compound & symmetry & system & theory & remark & result \\
\hline
CaCoPt4AuSn & No. 123 & (112)-oriented surface & RPBE & on (112), O next to Ca, H to Pt & dissociative adsorption barrier of gas-phase H2O (RPBE) 0.13 eV; activation barrier E_a for H2O(ads) dissociation calculated with the RPBE functional 0.69 eV; E_TS for H2O dissociation in RPBE 0.13 eV \\
CuZn2AlS4 & No. 121 & (101)-oriented surface & RPBE & on (101), with the saddle 0.16 eV below the gas & dissociative adsorption barrier of gas-phase H2O (RPBE) 0.00 eV \\
Zr3Pb2C2 & No. 166 & (0001)-oriented surface & RPBE & on (0001), next to Pb & dissociative adsorption barrier of gas-phase H2O (RPBE) 1.84 eV; E_TS for H2O dissociation in RPBE 1.84 eV; RPBE dissociative adsorption energy of H2O (adjacent fragments) 1.49 eV \\
Ti3Ta18Nb3Hg5Cd & No. 35 & (001)-oriented surface & RPBE & on the Hg2Cd side of (001), O next to Cd, H to Hg and Nb & dissociative adsorption barrier of gas-phase H2O (RPBE) 1.34 eV; E_TS for H2O dissociation in RPBE 1.34 eV \\